DFT results

## CHC(ads) → CH(ads) + C(ads) on Rh(100)
harmonic transition-state theory on r2SCAN+rVV10//rev-vdW-DF2 results
remark: the same calculation in rev-vdW-DF2 missed its lab check on barriers
log10 of the forward rate constant in s⁻¹ (200 °C): 1.4
log10 of the forward rate constant in s⁻¹ (300 °C): 3.4
log10 of the forward rate constant in s⁻¹ (400 °C): 4.8
log10 of the backward rate constant in s⁻¹ (300 °C, per site at unit coverages): -5.4

## reaction Ru(C2H5)Cp(CO)2* → Ru(CH3CH)Cp(CO)2* + H* on Ru(10-15) precovered with 1.8 (Cp) per nm², slab area 1.69 × 10⁻¹⁴ cm² per cell
harmonic transition-state theory on r2SCAN+rVV10//rev-vdW-DF2 results
remark: the same calculation in rev-vdW-DF2 missed its lab check on clean surfaces' barriers; the barrier may be far too high, as the path may not begin at the reactant's lowest pose; may be too fast, as any rise to the separated fragments isn't counted
log10 of the forward rate constant in s⁻¹ (200 °C): 10.7
log10 of the forward rate constant in s⁻¹ (300 °C): 11.0
log10 of the forward rate constant in s⁻¹ (400 °C): 11.2
log10 of the reaction probability per collision from the gas (300 °C, if the layer doesn't block it): 0.0

## ligand detachment from adsorbed Ir(cyclo[CCHCHCHCH])(cod) to form Ir(cod)* and cyclo[CCHCHCHCH]* on Ir(111), cod: 1,5-cyclooctadiene
harmonic transition-state theory on rev-vdW-DF2 results
remark: this method missed its lab check on barriers; an adsorbate's ring lies on the surface, and has nearly left its metal; the saddle has no imaginary mode on a rigid slab
log10 of the forward rate constant in s⁻¹ (200 °C): 6.7
log10 of the forward rate constant in s⁻¹ (300 °C): 7.9
log10 of the forward rate constant in s⁻¹ (400 °C): 8.7

## the reaction MoO2(acac)2* → MoO(acac)2* + O* on Mo(110) precovered with 11.4 Si per nm², 1.75 nm² cell, acac: acetylacetonate
harmonic transition-state theory on optB88-vdW//rev-vdW-DF2 results
remark: the same calculation in rev-vdW-DF2 missed its lab check on clean surfaces' barriers; the surface itself rearranges; only an estimate, as no saddle converged; may be too fast, as any rise to the separated fragments isn't counted
log10 of the forward rate constant in s⁻¹ (200 °C): -1.3
log10 of the forward rate constant in s⁻¹ (300 °C): 1.1
log10 of the forward rate constant in s⁻¹ (400 °C): 2.8
log10 of the reaction probability per collision from the gas (300 °C): 0.0